ZrO2:Zn (Pca2₁, 6.25% cation-site substitution, 3.12% of O sites vacant for charge balance), stress-free, one quasi-random Zr30Zn2O62 cell by r2SCAN+rVV10 → cell volume divided by the number of cation sites 33.85 Å³, d_polar, anion average, referenced to fluorite sites 0.239 Å
layered hexagonal (held flat) Ga0.75Sc0.25N with La on 8.33% of the cation sites, stress-free, one quasi-random Ga32Sc12La4N48 cell by r2SCAN+rVV10 → cell volume divided by the number of cation sites 24.73 Å³, ratio of lattice constants c/a 1.342
Hf0.5Zr0.5O2:La (Pca2₁, 6.25% cation-site substitution, 1.56% of O sites vacant for charge balance), (001) film at +3% biaxial strain, one quasi-random Hf15Zr15La2O63 cell, uniform polarization reversal with oxygen crossing the cation planes, through Pbcm by r2SCAN+rVV10 → volume per cation site at the transition state 34.48 Å³, calculated energy band gap (at the transition state) 3.54 eV
polar orthorhombic (Pca21) HfO2, (101) film at 0% biaxial strain, uniform polarization reversal with oxygen crossing the cation planes, through Pbcm by r2SCAN+rVV10 → volume per cation site at the transition state 32.58 Å³, calculated energy band gap (at the transition state) 4.90 eV
wurtzite Al0.67Sc0.33N doped with 4.17% Y on the cation sites, stress-free, one quasi-random Al30Sc16Y2N48 cell by r2SCAN+rVV10 → cell volume divided by the number of cation sites 23.52 Å³, ratio of lattice constants c/a 1.517, mean dimensionless internal parameter, u 0.3981
Lu-doped rocksalt Al0.83Sc0.17N with 4.17% of the cation sites substituted, stress-free, one quasi-random Al38Sc8Lu2N48 cell by r2SCAN+rVV10 → cell volume divided by the number of cation sites 18.07 Å³
wurtzite AlN doped with 50% Lu on the cation sites, stress-free, one quasi-random Al24Lu24N48 cell, uniform polarization reversal through the layered hexagonal structure by r2SCAN+rVV10 → volume per cation site at the transition state 25.25 Å³, transition-state c/a ratio 1.271, calculated energy band gap (at the transition state) 1.39 eV
wurtzite GaN doped with 8.33% Sc on the cation sites, stress-free, one quasi-random Ga44Sc4N48 cell, lowest unconstrained path found for polarization reversal in 48 formula units by r2SCAN+rVV10 → volume per cation site at the transition state 23.63 Å³, transition-state c/a ratio 1.634, calculated energy band gap (at the transition state) 2.29 eV
zinc- and zirconium-codoped wurtzite GaN, with 8.33% and 8.33% of cation sites occupied, respectively, stress-free, one quasi-random Ga40Zn4Zr4N48 cell, uniform polarization reversal through the layered hexagonal structure by r2SCAN+rVV10 → volume per cation site at the transition state 22.87 Å³, transition-state c/a ratio 1.412, calculated energy band gap (at the transition state) 1.71 eV
HfO2:Fe (Pca2₁, 12.5% cation-site substitution, 3.12% of O sites vacant for charge balance), stress-free, one quasi-random Hf28Fe4O62 cell by r2SCAN+rVV10 → cell volume divided by the number of cation sites 32.94 Å³, d_polar, anion average, referenced to fluorite sites 0.256 Å, total spin moment of the supercell, FM-initialized 20 μ_B
Hf0.5Zr0.5O2, tetragonal, S.G. P42/nmc, cation sites 6.25% Ca and 6.25% W, stress-free, one quasi-random Hf14Zr14Ca2W2O64 cell by r2SCAN+rVV10 (remark: the tetragonal cell is distorted, and is tetragonal only on average) → cell volume divided by the number of cation sites 33.81 Å³
wurtzite Ga0.75Sc0.25N doped with 2.08% Gd on the cation sites, stress-free, one quasi-random Ga35Sc12GdN48 cell, lowest unconstrained path found for polarization reversal in 48 formula units by r2SCAN+rVV10 (remark: 4f levels left out) → volume per cation site at the transition state 24.67 Å³, transition-state c/a ratio 1.580, calculated energy band gap (at the transition state) 2.43 eV
Hf0.5Zr0.5O2:Sc (Pca2₁, 6.25% cation-site substitution, 1.56% of O sites vacant for charge balance), (001) film at +2% biaxial strain, one quasi-random Hf15Zr15Sc2O63 cell, uniform polarization reversal through the tetragonal structure by r2SCAN+rVV10 (remark: the tetragonal structure is distorted) → volume per cation site at the transition state 34.72 Å³, calculated energy band gap (at the transition state) 4.53 eV
In-Nb co-doped Pbcn HfO2 (6.25 cat.% In, 6.25 cat.% Nb), stress-free, one quasi-random Hf28In2Nb2O64 cell by r2SCAN+rVV10 → cell volume divided by the number of cation sites 36.39 Å³
ZrO2:Ti (Pca2₁, Ti on 6.25% of cation sites), (111) film at -1% biaxial strain, one quasi-random Zr30Ti2O64 cell by r2SCAN+rVV10 → cell volume divided by the number of cation sites 33.18 Å³, d_polar, anion average, referenced to fluorite sites 0.294 Å, mean biaxial stress (tension positive) -3.9 GPa
wurtzite AlN doped with 33.3% Y on the cation sites, (0001) film at +2% biaxial strain, one quasi-random Al32Y16N48 cell by r2SCAN+rVV10 → cell volume divided by the number of cation sites 25.51 Å³, ratio of lattice constants c/a 1.482, mean dimensionless internal parameter, u 0.4031, mean biaxial stress (tension positive) 5.0 GPa
zinc blende AlN with Zn on 4.17% of the cation sites and Zr on 4.17% of the cation sites, stress-free, one quasi-random Al44Zn2Zr2N48 cell by r2SCAN+rVV10 → cell volume divided by the number of cation sites 21.30 Å³
tetragonal (P42/nmc) ZrO2 with Ga on 6.25% of the cation sites and compensating vacancies on 1.56% of the O sites, clamped to the polar phase's (001) plane at +1% biaxial strain, in its own lowest orientation, one quasi-random Zr30Ga2O63 cell by r2SCAN+rVV10 (remark: the tetragonal cell is distorted, and is tetragonal only on average) → cell volume divided by the number of cation sites 34.19 Å³, mean biaxial stress (tension positive) 4.0 GPa
antipolar Pbca phase of Hf0.5Zr0.5O2 with Ca substituted on 6.25% of the cation sites and 3.12% of the O sites vacant for charge compensation, stress-free, one quasi-random Hf15Zr15Ca2O62 cell by r2SCAN+rVV10 → cell volume divided by the number of cation sites 33.62 Å³
zinc- and silicon-codoped wurtzite GaN, with 16.7% and 16.7% of cation sites occupied, respectively, stress-free, one quasi-random Ga32Zn8Si8N48 cell, lowest unconstrained path found for polarization reversal in 48 formula units by r2SCAN+rVV10 → volume per cation site at the transition state 22.51 Å³, transition-state c/a ratio 1.650, calculated energy band gap (at the transition state) 1.74 eV
wurtzite ZnO doped with 16.7% Mg on the cation sites, (0001) film at +3% biaxial strain, one quasi-random Zn40Mg8O48 cell, uniform polarization reversal through the layered hexagonal structure by r2SCAN+rVV10 → volume per cation site at the transition state 21.86 Å³, transition-state c/a ratio 1.369, calculated energy band gap (at the transition state) 1.93 eV
polar orthorhombic (Pca21) HfO2 with Fe on 6.25% of the cation sites and compensating vacancies on 1.56% of the O sites, stress-free, one quasi-random Hf30Fe2O63 cell, lowest unconstrained path found for polarization reversal in 32 formula units by r2SCAN+rVV10 → volume per cation site at the transition state 32.70 Å³, calculated energy band gap (at the transition state) 2.00 eV
antipolar orthorhombic ZrO2 (space group Pbca) in which lanthanum and silicon substitute for 12.5% and 6.25% of the cations, respectively, and 3.12% of the oxygen sites are left empty to compensate, stress-free, one quasi-random Zr26La4Si2O62 cell by r2SCAN+rVV10 → cell volume divided by the number of cation sites 34.90 Å³
wurtzite AlN with Zn on 4.17% of the cation sites and V on 2.08% of the cation sites, stress-free, one quasi-random Al45Zn2VN48 cell by r2SCAN+rVV10 → cell volume divided by the number of cation sites 20.91 Å³, ratio of lattice constants c/a 1.601, mean dimensionless internal parameter, u 0.3817
antipolar orthorhombic ZrO2 (space group Pbca) in which gadolinium and silicon substitute for 6.25% and 3.12% of the cations, respectively, and 1.56% of the oxygen sites are left empty to compensate, stress-free, one quasi-random Zr29Gd2SiO63 cell by r2SCAN+rVV10 → cell volume divided by the number of cation sites 34.01 Å³
wurtzite GaN doped with 25% Sc on the cation sites, (0001) film at +2% biaxial strain, one quasi-random Ga36Sc12N48 cell, uniform polarization reversal through the layered hexagonal structure by r2SCAN+rVV10 → volume per cation site at the transition state 22.73 Å³, transition-state c/a ratio 1.419, calculated energy band gap (at the transition state) 2.21 eV
lithium- and niobium-codoped wurtzite GaN, with 12.5% and 12.5% of cation sites occupied, respectively, stress-free, one quasi-random Ga36Li6Nb6N48 cell, lowest unconstrained path found for polarization reversal in 48 formula units by r2SCAN+rVV10 (remark: the saddle is unconfirmed) → volume per cation site at the transition state 23.68 Å³, transition-state c/a ratio 1.579, calculated energy band gap (at the transition state) 0.44 eV
wurtzite GaN doped with 4.17% B on the cation sites, (0001) film at +2% biaxial strain, one quasi-random Ga46B2N48 cell, lowest unconstrained path found for polarization reversal in 48 formula units by r2SCAN+rVV10 → volume per cation site at the transition state 23.09 Å³, transition-state c/a ratio 1.607, calculated energy band gap (at the transition state) 2.12 eV
zinc blende AlN with Mg on 25% of the cation sites and Ti on 25% of the cation sites, stress-free, one quasi-random Al24Mg12Ti12N48 cell by r2SCAN+rVV10 → cell volume divided by the number of cation sites 22.79 Å³
Hf0.5Zr0.5O2:Te (Pca2₁, Te on 3.12% of cation sites), stress-free, one quasi-random Zr16Hf15TeO64 cell, lowest unconstrained path found for polarization reversal in 32 formula units by r2SCAN+rVV10 → volume per cation site at the transition state 33.41 Å³, calculated energy band gap (at the transition state) 3.57 eV
polar orthorhombic (Pca21) ZrO2 with Mo on 6.25% of the cation sites and compensating vacancies on 3.12% of the cation sites, stress-free, one quasi-random Zr29Mo2O64 cell, uniform polarization reversal through the tetragonal structure by r2SCAN+rVV10 → volume per cation site at the transition state 34.11 Å³, calculated energy band gap (at the transition state) 2.25 eV
B4-type AlN with 8.33% of its cation sites occupied by Y, columnar dopant ordering along the c axis, stress-free, Al44Y4N48 cell by r2SCAN+rVV10 → cell volume divided by the number of cation sites 21.76 Å³, ratio of lattice constants c/a 1.590, mean dimensionless internal parameter, u 0.3837